Task: estimate the PBEsol result for Mn₁₀FeCo (space group Cmmm) (superlattice, 2/2 stacking) (remark: doubtful).
Answer: Fe–neighbour distance averaged over the 12 closest atoms 2.447 Å

Q: What does PBEsol give for CoNiFeCu (space group Pmm2) (superlattice, 1/1 stacking)?
A: The Fe–neighbour distance averaged over the 12 closest atoms is 2.481 Å.